Relaxed structures from a DFT study of Hf on Ga's site next to Mg on Ga's site in Ga2O3 (C2/m)

They can include metastable forms and reference structures, such as a clean host or a free molecule. Learned potentials proposed many of the starting structures, and made any amorphous part.

A periodic cell (Ga66HfMgO102, charge +1, net moment 1 μB), relaxed in HSE06:
170
Lattice="-3.3664 -4.563 -11.2802 -1.3865 -12.168 5.6401 -10.8923 6.084 -5.6401" pbc="T T T"
Ga -13.557 1.513 -15.255
O -13.087 -4.567 -13.488
O -13.103 -1.519 -13.489
O -13.08 1.527 -13.485
Ga -10.234 0.001 -12.954
Ga -10.194 -3.045 -12.944
O -9.195 -1.507 -12.681
O -9.212 -4.569 -12.646
Ga -13.436 -6.085 -12.332
Ga -13.419 -3.044 -12.335
Ga -13.425 0.005 -12.327
Ga -7.328 -1.621 -12.199
O -11.54 -3.036 -11.651
O -11.546 -6.089 -11.647
O -5.41 -4.565 -11.635
O -11.554 -0.009 -11.639
O -13.608 -7.607 -10.927
O -7.457 -6.091 -10.931
O -13.599 -4.561 -10.926
O -7.467 -3.08 -10.879
O -13.598 -1.523 -10.924
Ga -11.724 -7.601 -10.251
Ga -11.744 -10.656 -10.249
Ga -5.565 -6.093 -10.232
Ga -11.726 -4.551 -10.246
Ga -5.554 -3.063 -10.209
Ga -11.718 -1.515 -10.231
Ga -11.708 1.524 -10.23
O -9.805 -7.599 -9.886
O -3.657 -6.088 -9.906
O -9.82 -4.545 -9.923
O -9.805 -1.52 -9.921
O -9.785 1.521 -9.926
Ga -8.818 -9.141 -9.692
Ga -8.828 -6.055 -9.692
Ga -8.832 -3.036 -9.6
Ga -8.805 -0.006 -9.624
O -12.07 -12.183 -9.093
O -12.085 -9.127 -9.113
O -5.911 -7.608 -9.065
O -12.075 -6.075 -9.098
O -5.904 -4.578 -9.067
O -12.055 -3.037 -9.075
O -5.888 -1.534 -9.079
O -12.048 0.006 -9.073
O -12.038 3.045 -9.071
O -8.406 -12.257 -7.947
O -8.326 -9.141 -7.936
O -8.362 -5.991 -7.903
O -8.359 -3.012 -7.836
O -8.356 0.01 -7.847
Ga -5.442 -10.647 -7.276
Ga -11.686 -9.175 -7.335
Ga -5.375 -7.602 -7.31
Ga -11.682 -6.051 -7.321
Ga -5.453 -4.562 -7.292
Ga -11.598 -3.034 -7.299
Ga -5.455 -1.521 -7.3
Ga -11.59 0.004 -7.299
Ga -11.594 3.043 -7.293
O -10.649 -10.652 -7.07
O -4.452 -12.173 -7.017
O -4.436 -9.136 -7.015
O -10.722 -7.61 -7.049
O -4.439 -6.066 -7.009
O -10.622 -4.571 -7.015
O -4.467 -3.042 -7.008
O -10.607 -1.518 -7.007
O -10.605 1.524 -7.009
O -10.606 4.565 -7.016
Hf -8.709 -7.619 -6.738
Ga -8.708 -4.49 -6.665
Ga -2.56 -3.043 -6.678
Ga -8.693 -1.491 -6.679
Ga -8.695 1.524 -6.686
Mg -8.72 -10.66 -6.595
O -6.803 -13.689 -6.026
O -6.76 -10.658 -5.971
O -12.958 -9.127 -5.989
O -6.725 -7.588 -6.007
O -12.965 -6.069 -5.989
O -6.807 -4.565 -6.005
O -6.799 -1.519 -6.003
O -6.806 1.518 -6
O -8.847 -12.258 -5.268
O -2.705 -4.561 -5.279
O -8.856 -3.031 -5.271
O -2.718 -1.518 -5.272
O -8.854 0.001 -5.276
O -8.863 3.036 -5.279
O -8.845 -9.082 -5.21
O -8.859 -6.029 -5.249
Ga -6.949 -12.173 -4.601
Ga -6.927 -9.164 -4.564
Ga -13.11 -7.599 -4.584
Ga -6.928 -6.058 -4.568
Ga -6.955 -3.031 -4.592
Ga -6.96 0.001 -4.592
Ga -6.991 3.028 -4.599
O -5.034 -15.218 -4.272
O -5.034 -12.18 -4.262
O -5.027 -9.136 -4.256
O -11.184 -7.59 -4.288
O -5.028 -6.08 -4.267
O -11.207 -4.543 -4.264
O -5.045 -3.044 -4.271
O -11.188 -1.516 -4.265
O -5.049 0 -4.258
O -11.195 1.515 -4.261
Ga -4.046 -13.697 -3.973
Ga -4.044 -10.662 -3.983
Ga -4.046 -7.608 -3.993
Ga -10.223 -6.059 -3.959
Ga -4.044 -4.557 -3.991
Ga -10.201 -3.034 -3.975
Ga -4.063 -1.522 -3.983
Ga -10.194 0.002 -3.976
Ga -10.2 3.036 -3.981
Ga -10.218 -9.118 -3.949
O -7.271 -7.601 -3.455
O -7.302 -10.664 -3.419
O -7.284 -4.551 -3.43
O -7.296 -1.52 -3.437
O -7.304 1.515 -3.431
O -3.591 -13.692 -2.196
O -3.59 -10.66 -2.203
O -9.74 -9.119 -2.191
O -3.582 -7.61 -2.221
O -9.734 -6.081 -2.202
O -3.58 -4.562 -2.219
O -9.73 -3.043 -2.208
O -3.586 -1.534 -2.214
O -3.612 1.506 -2.178
Ga -6.846 -7.601 -1.676
Ga -6.833 -4.561 -1.656
Ga -6.839 -1.524 -1.665
Ga -6.841 -10.646 -1.645
O -5.857 -12.168 -1.359
O -5.851 -9.119 -1.369
O -5.844 -6.087 -1.372
O -11.986 -4.567 -1.378
O -5.844 -3.041 -1.358
Ga -3.927 -9.134 -1.073
Ga -3.916 -6.084 -1.085
Ga -3.923 -3.051 -1.062
Ga -3.927 -0.033 -1.053
Ga -3.955 -12.173 -1.035
Ga -10.084 -7.601 -1.043
Ga -10.074 -4.558 -1.048
O -2.049 -9.123 -0.359
O -8.184 -7.607 -0.373
O -2.043 -6.086 -0.359
O -8.181 -4.563 -0.37
O -2.044 -3.044 -0.356
O -4.087 -7.602 0.323
O -4.091 -4.571 0.337
O -4.113 -10.633 0.374
O -10.247 -6.092 0.353
Ga -2.197 -7.599 1.044
Ga -2.231 -10.635 1.055
Ga -2.213 -4.572 1.056
O -6.456 -6.093 1.348
O -6.458 -9.153 1.36
Ga -5.5 -7.626 1.471
Ga -5.442 -10.655 1.684
O -2.553 -12.159 2.211
O -2.585 -9.101 2.217
O -2.569 -6.099 2.224
Ga -2.09 -12.167 3.986
Ga -2.069 -9.13 3.981

A periodic cell (Ga66HfMgO102), relaxed in HSE06:
170
Lattice="-3.3664 -4.563 -11.2802 -1.3865 -12.168 5.6401 -10.8923 6.084 -5.6401" pbc="T T T"
Ga -13.548 1.519 -15.254
O -13.095 -4.569 -13.489
O -13.106 -1.52 -13.484
O -13.078 1.532 -13.481
Ga -10.204 -3.047 -12.941
Ga -10.205 0 -12.949
O -9.22 -4.572 -12.652
O -9.224 -1.528 -12.653
Ga -13.451 -6.086 -12.333
Ga -13.431 -3.047 -12.331
Ga -13.419 0.007 -12.324
O -11.552 -6.091 -11.651
O -5.404 -4.575 -11.641
O -11.554 -3.046 -11.648
O -11.552 -0.007 -11.638
O -13.612 -7.606 -10.927
O -7.457 -6.089 -10.931
O -13.607 -4.567 -10.923
O -7.462 -3.067 -10.916
O -13.602 -1.52 -10.919
Ga -11.724 -7.603 -10.256
Ga -11.716 -10.665 -10.244
Ga -5.559 -6.081 -10.238
Ga -11.727 -4.55 -10.25
Ga -5.566 -3.042 -10.236
Ga -11.715 -1.515 -10.233
Ga -11.706 1.519 -10.23
O -9.806 -7.601 -9.895
O -3.646 -6.083 -9.906
O -9.816 -4.543 -9.928
O -9.811 -1.52 -9.903
O -9.791 1.514 -9.91
Ga -8.827 -9.154 -9.704
Ga -8.828 -6.057 -9.692
Ga -8.81 -3.03 -9.633
Ga -8.796 -0.011 -9.627
O -12.069 -12.183 -9.087
O -12.082 -9.127 -9.117
O -5.897 -7.596 -9.069
O -12.072 -6.074 -9.101
O -5.903 -4.567 -9.077
O -12.064 -3.038 -9.078
O -5.893 -1.534 -9.067
O -12.057 0.004 -9.072
O -12.038 3.042 -9.069
O -8.312 -9.137 -7.954
O -8.3 -12.268 -7.884
O -8.367 -6 -7.903
O -8.362 -3.015 -7.852
O -8.358 0.009 -7.843
Ga -5.457 -13.691 -7.3
Ga -5.467 -10.65 -7.277
Ga -11.693 -9.173 -7.335
Ga -5.37 -7.599 -7.311
Ga -11.676 -6.05 -7.325
Ga -5.451 -4.558 -7.304
Ga -11.602 -3.033 -7.304
Ga -5.454 -1.521 -7.297
Ga -11.594 0.004 -7.299
Ga -11.587 3.043 -7.293
O -10.72 -7.609 -7.054
O -4.465 -12.172 -7.018
O -10.664 -10.633 -7.047
O -4.442 -9.138 -7.015
O -4.435 -6.06 -7.012
O -10.62 -4.569 -7.024
O -4.465 -3.041 -7
O -10.609 -1.519 -7.011
O -10.604 1.521 -7.007
O -10.598 4.564 -7.015
Ga -8.682 -13.693 -6.694
Mg -8.694 -10.732 -6.679
Hf -8.706 -7.642 -6.738
Ga -8.704 -4.495 -6.679
Ga -2.562 -3.039 -6.673
Ga -8.695 -1.497 -6.689
Ga -8.691 1.523 -6.683
O -6.78 -13.717 -5.993
O -12.964 -9.119 -5.985
O -6.722 -7.577 -6.011
O -12.958 -6.074 -5.993
O -6.804 -4.562 -6.014
O -6.801 -1.523 -6.004
O -6.804 1.514 -5.998
O -6.747 -10.634 -5.944
O -8.851 -6.035 -5.254
O -2.706 -4.558 -5.274
O -8.858 -3.034 -5.28
O -2.719 -1.515 -5.267
O -8.856 -0.002 -5.275
O -8.85 3.038 -5.279
O -8.836 -12.25 -5.244
O -8.84 -9.087 -5.214
Ga -6.965 -12.174 -4.599
Ga -6.927 -9.173 -4.559
Ga -13.104 -7.605 -4.585
Ga -6.925 -6.067 -4.572
Ga -6.955 -3.033 -4.6
Ga -6.966 0.001 -4.591
Ga -6.964 3.032 -4.592
O -5.034 -15.219 -4.262
O -5.041 -12.177 -4.251
O -11.176 -7.6 -4.291
O -5.024 -6.077 -4.269
O -11.188 -4.558 -4.28
O -5.045 -3.042 -4.268
O -11.187 -1.517 -4.275
O -5.055 -0.003 -4.265
O -11.18 1.526 -4.268
O -5.023 -9.128 -4.248
Ga -4.055 -13.695 -3.974
Ga -4.049 -10.659 -3.975
Ga -10.208 -9.131 -3.957
Ga -4.042 -7.604 -3.977
Ga -10.21 -6.071 -3.963
Ga -4.043 -4.555 -3.981
Ga -10.207 -3.036 -3.98
Ga -4.064 -1.517 -3.978
Ga -10.201 0.001 -3.978
Ga -10.185 3.042 -3.98
O -7.304 -10.664 -3.406
O -7.262 -7.604 -3.447
O -7.285 -4.552 -3.439
O -7.302 -1.525 -3.44
O -7.31 1.513 -3.432
O -3.591 -13.689 -2.196
O -3.59 -10.654 -2.197
O -9.74 -9.123 -2.194
O -3.587 -7.604 -2.204
O -9.732 -6.083 -2.203
O -3.584 -4.561 -2.211
O -9.736 -3.044 -2.211
O -3.592 -1.525 -2.209
O -3.598 1.496 -2.204
Ga -6.83 -7.603 -1.66
Ga -6.834 -4.559 -1.664
Ga -6.844 -1.525 -1.668
Ga -6.838 -10.649 -1.639
O -5.854 -12.171 -1.353
O -5.846 -9.126 -1.375
O -5.842 -6.078 -1.382
O -11.986 -4.565 -1.377
O -5.847 -3.04 -1.362
Ga -3.924 -6.087 -1.053
Ga -3.923 -3.044 -1.06
Ga -3.951 -12.167 -1.034
Ga -3.933 -9.125 -1.043
Ga -10.074 -7.604 -1.041
Ga -10.077 -4.561 -1.047
Ga -3.932 -0.004 -1.049
O -2.047 -9.127 -0.365
O -8.184 -7.607 -0.376
O -2.041 -6.08 -0.359
O -8.18 -4.56 -0.375
O -2.039 -3.039 -0.359
O -4.087 -4.56 0.337
O -4.106 -10.644 0.372
O -4.096 -7.602 0.358
O -10.237 -6.09 0.354
Ga -2.216 -10.642 1.05
Ga -2.214 -7.6 1.056
Ga -2.201 -4.563 1.054
O -6.445 -9.143 1.347
O -6.439 -6.114 1.343
Ga -5.452 -10.65 1.668
Ga -5.437 -7.635 1.669
O -2.535 -12.169 2.208
O -2.527 -9.129 2.201
O -2.53 -6.077 2.213
Ga -2.083 -12.168 3.984

A periodic cell (Ga66HfMgO102, charge +1, net moment 1 μB), relaxed in DD-r2SCAN (26.5% exact exchange):
170
Lattice="-3.3153 -4.5262 -11.2031 -1.3831 -12.0698 5.6015 -10.7797 6.0349 -5.6015" pbc="T T T"
Ga -13.397 1.501 -15.149
O -12.931 -4.531 -13.396
O -12.948 -1.506 -13.397
O -12.924 1.516 -13.392
Ga -10.08 -3.02 -12.855
Ga -10.119 -0.001 -12.865
O -9.1 -4.532 -12.561
O -9.083 -1.495 -12.599
Ga -13.286 -6.035 -12.247
Ga -13.269 -3.019 -12.25
Ga -13.274 0.006 -12.241
Ga -7.237 -1.611 -12.114
O -11.413 -6.04 -11.562
O -5.336 -4.529 -11.551
O -11.408 -3.011 -11.567
O -11.421 -0.009 -11.555
O -13.463 -7.545 -10.856
O -7.37 -6.043 -10.859
O -13.454 -4.524 -10.855
O -13.454 -1.51 -10.853
O -7.38 -3.058 -10.806
Ga -11.618 -10.57 -10.177
Ga -11.597 -7.539 -10.18
Ga -5.496 -6.043 -10.16
Ga -11.599 -4.513 -10.177
Ga -11.591 -1.503 -10.161
Ga -11.582 1.512 -10.159
Ga -5.485 -3.038 -10.14
O -9.713 -4.507 -9.853
O -9.696 -1.507 -9.85
O -9.678 1.509 -9.854
O -9.696 -7.538 -9.811
O -3.607 -6.039 -9.835
Ga -8.714 -9.069 -9.626
Ga -8.724 -6.004 -9.626
Ga -8.7 -0.005 -9.558
Ga -8.726 -3.011 -9.532
O -11.966 -9.053 -9.051
O -11.949 -12.085 -9.03
O -5.847 -7.546 -9
O -11.955 -6.024 -9.036
O -5.839 -4.541 -9.004
O -11.934 -3.012 -9.012
O -5.825 -1.522 -9.017
O -11.927 0.006 -9.01
O -11.917 3.021 -9.007
O -8.304 -12.159 -7.899
O -8.22 -9.076 -7.884
O -8.258 -5.934 -7.852
O -8.258 -2.986 -7.782
O -8.255 0.01 -7.794
Ga -11.572 -9.103 -7.285
Ga -5.313 -7.54 -7.259
Ga -11.569 -5.999 -7.271
Ga -5.396 -1.507 -7.251
Ga -5.382 -10.561 -7.228
Ga -5.393 -4.523 -7.242
Ga -11.481 -3.008 -7.249
Ga -11.472 0.004 -7.249
Ga -11.477 3.018 -7.243
O -4.395 -12.075 -6.971
O -10.536 -10.565 -7.026
O -4.379 -9.062 -6.969
O -10.616 -7.548 -7.004
O -4.382 -6.015 -6.963
O -10.508 -4.534 -6.97
O -4.41 -3.016 -6.962
O -10.492 -1.506 -6.962
O -10.49 1.512 -6.963
O -10.491 4.528 -6.97
Hf -8.615 -7.557 -6.697
Ga -8.612 -4.452 -6.619
Ga -2.524 -3.017 -6.63
Ga -8.597 -1.478 -6.632
Ga -8.599 1.512 -6.64
Mg -8.625 -10.574 -6.548
O -6.726 -13.581 -5.982
O -6.645 -7.526 -5.959
O -6.729 -4.526 -5.959
O -6.722 -1.506 -5.957
O -6.729 1.506 -5.954
O -6.682 -10.574 -5.926
O -12.824 -9.052 -5.942
O -12.831 -6.019 -5.941
O -8.756 -12.162 -5.236
O -8.754 -9.012 -5.176
O -8.768 -5.977 -5.216
O -2.673 -4.524 -5.246
O -8.766 -3.005 -5.238
O -2.687 -1.505 -5.238
O -8.764 0.002 -5.243
O -8.773 3.012 -5.247
Ga -6.877 -12.075 -4.569
Ga -12.979 -7.537 -4.553
Ga -6.883 -3.006 -4.56
Ga -6.888 0.001 -4.561
Ga -6.92 3.002 -4.567
Ga -6.855 -9.09 -4.533
Ga -6.856 -6.009 -4.537
O -11.073 -7.528 -4.255
O -4.98 -15.094 -4.239
O -4.981 -12.083 -4.229
O -4.974 -9.062 -4.222
O -4.974 -6.03 -4.233
O -11.096 -4.506 -4.231
O -4.992 -3.019 -4.238
O -11.076 -1.504 -4.232
O -4.996 0 -4.225
O -11.083 1.503 -4.227
Ga -3.994 -10.577 -3.955
Ga -3.995 -7.547 -3.965
Ga -3.994 -4.52 -3.962
Ga -4.014 -1.51 -3.954
Ga -10.092 3.011 -3.953
Ga -3.994 -13.586 -3.944
Ga -10.11 -9.045 -3.921
Ga -10.114 -6.009 -3.931
Ga -10.092 -3.009 -3.946
Ga -10.086 0.002 -3.948
O -7.234 -10.578 -3.395
O -7.205 -7.539 -3.43
O -7.217 -4.513 -3.405
O -7.229 -1.508 -3.412
O -7.239 1.502 -3.406
O -3.543 -13.58 -2.18
O -3.543 -10.575 -2.187
O -9.635 -9.045 -2.176
O -3.535 -7.548 -2.205
O -9.628 -6.032 -2.187
O -3.534 -4.524 -2.203
O -9.625 -3.019 -2.192
O -3.54 -1.522 -2.198
O -3.566 1.494 -2.163
Ga -6.785 -7.54 -1.666
Ga -6.776 -1.511 -1.654
Ga -6.778 -10.559 -1.633
Ga -6.769 -4.524 -1.645
O -5.797 -12.069 -1.352
O -5.791 -9.044 -1.361
O -5.784 -6.038 -1.364
O -11.866 -4.532 -1.371
O -5.784 -3.016 -1.348
Ga -3.885 -9.061 -1.065
Ga -3.874 -6.035 -1.078
Ga -3.882 -3.027 -1.053
Ga -3.915 -12.074 -1.025
Ga -9.984 -7.54 -1.034
Ga -9.974 -4.522 -1.039
Ga -3.886 -0.033 -1.044
O -2.026 -9.049 -0.352
O -8.102 -7.546 -0.365
O -2.019 -6.036 -0.352
O -8.1 -4.526 -0.362
O -2.021 -3.02 -0.349
O -4.05 -7.54 0.316
O -10.154 -6.043 0.347
O -4.055 -4.535 0.332
O -4.078 -10.546 0.368
Ga -2.213 -10.548 1.049
Ga -2.179 -7.538 1.037
Ga -2.196 -4.536 1.05
O -6.402 -6.044 1.341
O -6.403 -9.081 1.355
Ga -5.452 -7.564 1.452
Ga -5.389 -10.57 1.674
O -2.541 -12.061 2.198
O -2.573 -9.027 2.204
O -2.556 -6.051 2.209
Ga -2.081 -12.07 3.959
Ga -2.059 -9.058 3.955

A periodic cell (Ga66HfMgO102), relaxed in DD-r2SCAN (26.5% exact exchange):
170
Lattice="-3.3153 -4.5262 -11.2031 -1.3831 -12.0698 5.6015 -10.7797 6.0349 -5.6015" pbc="T T T"
Ga -13.388 1.506 -15.149
O -12.939 -4.533 -13.397
O -12.952 -1.508 -13.392
O -12.923 1.52 -13.388
Ga -10.09 -3.023 -12.852
Ga -10.091 -0.002 -12.859
O -9.108 -4.536 -12.568
O -9.112 -1.517 -12.569
Ga -13.301 -6.038 -12.248
Ga -13.282 -3.024 -12.246
Ga -13.27 0.006 -12.239
O -11.42 -6.042 -11.567
O -5.33 -4.539 -11.557
O -11.423 -3.021 -11.565
O -11.42 -0.008 -11.555
O -13.467 -7.545 -10.856
O -7.37 -6.041 -10.859
O -13.463 -4.53 -10.853
O -7.375 -3.043 -10.845
O -13.458 -1.509 -10.849
Ga -11.591 -10.58 -10.174
Ga -11.598 -7.542 -10.186
Ga -5.491 -6.032 -10.167
Ga -11.6 -4.513 -10.181
Ga -5.497 -3.018 -10.166
Ga -11.589 -1.504 -10.164
Ga -11.581 1.506 -10.16
O -9.71 -4.505 -9.858
O -9.698 -7.541 -9.82
O -3.596 -6.035 -9.834
O -9.704 -1.508 -9.833
O -9.686 1.501 -9.838
Ga -8.724 -9.083 -9.638
Ga -8.725 -6.007 -9.627
Ga -8.705 -3.006 -9.565
Ga -8.693 -0.011 -9.56
O -11.963 -9.054 -9.055
O -11.948 -12.085 -9.023
O -5.834 -7.535 -9.004
O -11.952 -6.025 -9.04
O -5.839 -4.53 -9.014
O -11.943 -3.014 -9.016
O -5.83 -1.523 -9.004
O -11.937 0.003 -9.01
O -11.918 3.017 -9.006
O -8.205 -9.073 -7.902
O -8.263 -5.944 -7.852
O -8.197 -12.172 -7.83
O -8.261 -2.99 -7.798
O -8.258 0.008 -7.79
Ga -5.399 -13.581 -7.251
Ga -11.58 -9.1 -7.286
Ga -5.309 -7.539 -7.26
Ga -11.563 -5.999 -7.276
Ga -5.392 -4.521 -7.254
Ga -11.485 -3.008 -7.255
Ga -5.41 -10.566 -7.23
Ga -5.395 -1.509 -7.247
Ga -11.477 0.003 -7.25
Ga -11.471 3.018 -7.243
O -4.409 -12.075 -6.973
O -10.551 -10.546 -7.002
O -4.387 -9.068 -6.969
O -10.615 -7.547 -7.01
O -4.379 -6.011 -6.966
O -10.507 -4.532 -6.979
O -4.409 -3.017 -6.954
O -10.495 -1.506 -6.966
O -10.49 1.509 -6.962
O -10.484 4.526 -6.97
Hf -8.613 -7.582 -6.697
Ga -8.587 -13.583 -6.645
Mg -8.598 -10.647 -6.632
Ga -8.61 -4.457 -6.633
Ga -2.526 -3.014 -6.626
Ga -8.6 -1.485 -6.642
Ga -8.596 1.51 -6.637
O -6.642 -7.518 -5.962
O -6.727 -4.525 -5.968
O -6.725 -1.511 -5.958
O -6.727 1.502 -5.953
O -6.703 -13.609 -5.947
O -6.669 -10.551 -5.898
O -12.83 -9.046 -5.938
O -12.824 -6.025 -5.946
O -8.747 -12.155 -5.211
O -8.748 -9.019 -5.181
O -8.76 -5.984 -5.221
O -2.674 -4.522 -5.242
O -8.768 -3.009 -5.247
O -2.687 -1.504 -5.234
O -8.766 -0.002 -5.243
O -8.76 3.013 -5.246
Ga -6.892 -12.077 -4.567
Ga -12.974 -7.544 -4.554
Ga -6.884 -3.009 -4.569
Ga -6.894 0.001 -4.56
Ga -6.892 3.008 -4.561
Ga -6.856 -9.099 -4.528
Ga -6.854 -6.018 -4.54
O -11.065 -7.54 -4.258
O -4.981 -15.097 -4.229
O -4.988 -12.079 -4.218
O -4.97 -9.055 -4.215
O -4.972 -6.028 -4.235
O -11.077 -4.521 -4.248
O -4.992 -3.018 -4.235
O -11.075 -1.505 -4.244
O -5.003 -0.002 -4.232
O -11.069 1.514 -4.236
Ga -3.993 -4.519 -3.953
Ga -10.098 -3.012 -3.952
Ga -10.077 3.017 -3.952
Ga -4.004 -13.585 -3.945
Ga -4 -10.573 -3.947
Ga -10.101 -9.06 -3.93
Ga -3.992 -7.543 -3.949
Ga -10.102 -6.022 -3.935
Ga -4.015 -1.505 -3.95
Ga -10.093 0.001 -3.95
O -7.236 -10.579 -3.382
O -7.197 -7.542 -3.421
O -7.219 -4.515 -3.414
O -7.235 -1.513 -3.416
O -7.243 1.501 -3.407
O -3.543 -13.579 -2.18
O -3.543 -10.569 -2.182
O -9.636 -9.05 -2.179
O -3.542 -7.544 -2.188
O -9.627 -6.034 -2.188
O -3.538 -4.525 -2.195
O -9.632 -3.02 -2.196
O -3.546 -1.514 -2.194
O -3.551 1.484 -2.188
Ga -6.772 -4.523 -1.653
Ga -6.782 -1.513 -1.657
Ga -6.775 -10.563 -1.628
Ga -6.768 -7.542 -1.648
O -5.786 -9.052 -1.367
O -5.783 -6.029 -1.375
O -11.868 -4.529 -1.371
O -5.788 -3.016 -1.354
O -5.794 -12.073 -1.345
Ga -3.882 -3.02 -1.052
Ga -3.911 -12.069 -1.025
Ga -3.893 -9.052 -1.035
Ga -9.975 -7.543 -1.034
Ga -3.884 -6.039 -1.045
Ga -9.979 -4.525 -1.039
Ga -3.891 -0.004 -1.041
O -2.024 -9.053 -0.359
O -8.104 -7.547 -0.369
O -2.019 -6.031 -0.354
O -8.099 -4.524 -0.368
O -2.016 -3.015 -0.351
O -10.144 -6.042 0.348
O -4.052 -4.524 0.331
O -4.071 -10.557 0.366
O -4.061 -7.541 0.352
Ga -2.198 -10.557 1.043
Ga -2.196 -7.54 1.047
Ga -2.185 -4.526 1.047
O -6.389 -9.069 1.342
O -6.385 -6.067 1.336
Ga -5.398 -10.563 1.658
Ga -5.384 -7.573 1.658
O -2.523 -12.072 2.194
O -2.514 -9.056 2.186
O -2.516 -6.029 2.197
Ga -2.075 -12.07 3.957

A periodic cell (Ga66HfMgO102), relaxed in r2SCAN:
170
Lattice="-3.3555 -4.5596 -11.2827 -1.3864 -12.1589 5.6413 -10.8701 6.0794 -5.6413" pbc="T T T"
Ga -13.511 1.518 -15.254
O -13.048 -4.567 -13.491
O -13.06 -1.519 -13.486
O -13.031 1.531 -13.483
Ga -10.186 0 -12.954
Ga -10.184 -3.045 -12.946
O -9.195 -4.569 -12.658
O -9.2 -1.527 -12.661
Ga -13.42 -6.082 -12.336
Ga -13.4 -3.045 -12.334
Ga -13.388 0.006 -12.326
O -11.523 -6.086 -11.647
O -5.386 -4.571 -11.637
O -11.525 -3.043 -11.644
O -11.522 -0.007 -11.634
O -13.586 -7.6 -10.934
O -7.441 -6.085 -10.938
O -13.581 -4.564 -10.931
O -7.447 -3.064 -10.924
O -13.576 -1.52 -10.928
Ga -11.7 -7.598 -10.257
Ga -11.703 -4.548 -10.251
Ga -11.693 -10.657 -10.246
Ga -5.545 -6.077 -10.238
Ga -5.553 -3.04 -10.237
Ga -11.691 -1.515 -10.235
Ga -11.682 1.517 -10.23
O -9.786 -7.597 -9.886
O -3.637 -6.079 -9.902
O -9.797 -4.539 -9.924
O -9.791 -1.52 -9.9
O -9.772 1.513 -9.907
Ga -8.804 -9.151 -9.706
Ga -8.804 -6.052 -9.693
Ga -8.784 -3.028 -9.631
Ga -8.771 -0.011 -9.626
O -12.061 -12.174 -9.088
O -12.074 -9.12 -9.119
O -5.9 -7.59 -9.068
O -12.062 -6.071 -9.103
O -5.905 -4.564 -9.078
O -12.055 -3.037 -9.08
O -5.896 -1.533 -9.069
O -12.049 0.003 -9.074
O -12.031 3.039 -9.07
O -8.279 -9.138 -7.957
O -8.264 -12.256 -7.882
O -8.332 -5.994 -7.906
O -8.326 -3.015 -7.852
O -8.322 0.007 -7.845
Ga -5.45 -13.681 -7.304
Ga -5.46 -10.644 -7.282
Ga -11.677 -9.168 -7.338
Ga -5.362 -7.595 -7.312
Ga -11.659 -6.046 -7.328
Ga -5.443 -4.555 -7.308
Ga -11.582 -3.032 -7.309
Ga -5.446 -1.52 -7.301
Ga -11.575 0.003 -7.303
Ga -11.568 3.04 -7.297
O -10.638 -10.624 -7.053
O -10.7 -7.605 -7.058
O -4.452 -12.164 -7.024
O -4.43 -9.133 -7.02
O -4.423 -6.055 -7.017
O -10.596 -4.567 -7.03
O -4.453 -3.039 -7.005
O -10.585 -1.518 -7.017
O -10.579 1.519 -7.014
O -10.573 4.559 -7.022
Hf -8.689 -7.64 -6.751
Ga -8.663 -13.682 -6.695
Mg -8.675 -10.722 -6.678
Ga -8.685 -4.494 -6.679
Ga -2.554 -3.037 -6.674
Ga -8.675 -1.497 -6.69
Ga -8.671 1.521 -6.686
O -6.763 -13.707 -5.988
O -12.935 -9.113 -5.978
O -6.706 -7.576 -6.004
O -12.929 -6.07 -5.986
O -6.787 -4.56 -6.009
O -6.784 -1.522 -5.998
O -6.786 1.513 -5.993
O -6.732 -10.627 -5.942
O -8.822 -12.239 -5.252
O -8.835 -6.032 -5.262
O -2.702 -4.556 -5.281
O -8.842 -3.031 -5.285
O -2.715 -1.515 -5.274
O -8.84 -0.002 -5.282
O -8.835 3.035 -5.287
O -8.826 -9.083 -5.225
Ga -6.952 -12.165 -4.599
Ga -6.916 -9.163 -4.563
Ga -13.08 -7.6 -4.584
Ga -6.916 -6.064 -4.573
Ga -6.943 -3.031 -4.6
Ga -6.953 0.001 -4.591
Ga -6.951 3.03 -4.593
O -5.025 -15.208 -4.257
O -11.156 -7.595 -4.286
O -5.017 -6.073 -4.264
O -11.167 -4.555 -4.276
O -5.037 -3.041 -4.263
O -11.166 -1.516 -4.271
O -5.047 -0.003 -4.26
O -11.159 1.525 -4.264
O -5.032 -12.168 -4.247
O -5.015 -9.121 -4.244
Ga -4.04 -13.685 -3.971
Ga -4.036 -10.651 -3.973
Ga -10.182 -9.125 -3.957
Ga -4.029 -7.599 -3.975
Ga -10.184 -6.068 -3.962
Ga -4.03 -4.553 -3.979
Ga -10.181 -3.035 -3.977
Ga -4.051 -1.517 -3.976
Ga -10.176 0.001 -3.975
Ga -10.159 3.04 -3.978
O -7.307 -10.655 -3.409
O -7.267 -7.598 -3.447
O -7.288 -4.549 -3.439
O -7.304 -1.524 -3.44
O -7.313 1.512 -3.432
O -3.565 -13.679 -2.195
O -3.565 -10.646 -2.197
O -9.703 -9.117 -2.195
O -3.563 -7.599 -2.204
O -9.695 -6.079 -2.204
O -3.559 -4.559 -2.211
O -9.7 -3.043 -2.211
O -3.568 -1.525 -2.209
O -3.573 1.495 -2.204
Ga -6.822 -7.597 -1.663
Ga -6.826 -4.556 -1.667
Ga -6.835 -1.524 -1.67
Ga -6.83 -10.64 -1.644
O -5.841 -12.161 -1.358
O -5.833 -9.119 -1.38
O -5.829 -6.073 -1.386
O -11.961 -4.562 -1.382
O -5.834 -3.038 -1.364
Ga -3.915 -6.083 -1.054
Ga -3.913 -3.042 -1.061
Ga -3.923 -0.004 -1.05
Ga -3.943 -12.158 -1.034
Ga -3.925 -9.118 -1.043
Ga -10.053 -7.599 -1.043
Ga -10.057 -4.559 -1.048
O -2.04 -9.12 -0.359
O -8.166 -7.603 -0.37
O -2.034 -6.076 -0.353
O -8.162 -4.558 -0.368
O -2.031 -3.038 -0.351
O -10.222 -6.086 0.348
O -4.083 -4.557 0.332
O -4.102 -10.636 0.366
O -4.092 -7.597 0.353
Ga -2.213 -10.635 1.052
Ga -2.211 -7.595 1.056
Ga -2.199 -4.56 1.056
O -6.431 -6.112 1.348
O -6.436 -9.136 1.353
Ga -5.438 -10.642 1.671
Ga -5.422 -7.63 1.675
O -2.55 -12.16 2.21
O -2.54 -9.123 2.202
O -2.542 -6.073 2.213
Ga -2.086 -12.159 3.983
